{"compound": "Ru(0001) slab with an ordered (2×2) overlayer of O adatoms in threefold hcp positions (¼ monolayer)", "system": "C atom (bonded to 2 H and 2 C; one of 2 alike) of intact adsorbed (benzene)(1,3-cyclohexadiene)ruthenium, coverage 0.99 × 10¹⁴ cm⁻²", "method": "r2SCAN+rVV10", "remark": "partly dissociated, with a bond stretched by over 18%; at best metastable, as a reacted form is lower", "height h above the top non-H atom of the adsorbate-free slab [Å]": 3.8}
{"compound": "hydroxylated (-111) surface of monoclinic HfO2 with 2.3 terminal and 2.3 bridging OH groups per nm²", "system": "C atom (bonded to O and Co; C-O 1.16 Å, C-Co 1.73 Å) of intact adsorbed Co(CO)3(NO), coverage 0.76 × 10¹⁴ cm⁻²", "method": "r2SCAN+rVV10", "remark": "a bond of the surface opens", "height h above the top non-H atom of the adsorbate-free slab [Å]": 1.1}